First-principles data

| Formula | Symmetry | Functional | Position of the reflectivity dip [nm] | Reflectivity at the dip [%] |
|---|---|---|---|---|
| Sr2Mg | I4/mmm | DFT (r2SCAN) | 420 | 40 |
| Ba2MgRh | R3m | r2SCAN+rVV10 | 610 | 46 |
| Er2Mg | I4/mmm | DFT (r2SCAN) | 670 | 49 |
| SrScIr4 | F-43m | DFT (r2SCAN) | 520 | 68 |
| Hf2Rh3In | P-3m1 | DFT (r2SCAN) | 580 | 36 |
| SrCuSn | P-6m2 | DFT (r2SCAN) | 420 | 25 |
| ScNi2Zn | I4/mmm | DFT (r2SCAN) | 540 | 47 |
| YZrCu2 | P4/mmm | DFT (r2SCAN) | 400 | 33 |